{"formula": "amorphous InGaO_x (In/Ga = 1/5)", "case": "Ga atom (bonded to 4 O; 3.76 Å from the defect) at an O vacancy holding one H (charge +1; as H on metal; the missing O was bonded to 1 In and 2 Ga; nearest metals Ga at 1.7 Å, Ga at 1.8 Å, In at 2.6 Å, Ga at 3.3 Å and In at 3.7 Å)", "xc": "r²SCAN", "remark": "not checked against measurements; a learned potential made the glass; without the cell's charged background, about 0.2 eV higher per unit of positive charge; with the core hole its sign may differ", "Ga 1s binding energy shift in the initial-state approximation, relative to the Ga mean in the pristine film [eV]": 0.13, "Ga 1s binding energy shift in the initial-state approximation, relative to the same atom without the defect [eV]": 0.06}
{"formula": "glassy Ga₂O₃", "case": "Ga atom (bonded to 5 O; to 4 O without the defect; 3.99 Å from the defect) at interstitial H (charge -1; as H on metal; nearest metals Ga at 1.5 Å, Ga at 2.2 Å, Ga at 2.7 Å, Ga at 2.8 Å and Ga at 2.9 Å)", "xc": "r²SCAN", "remark": "not checked against measurements; a learned potential made the glass; usually not the lowest form at this charge; without the cell's charged background, about 0.2 eV higher per unit of positive charge; with the core hole its sign may differ", "Ga 1s binding energy shift in the initial-state approximation, relative to the Ga mean in the pristine film [eV]": -0.09, "Ga 1s binding energy shift in the initial-state approximation, relative to the same atom without the defect [eV]": -0.45}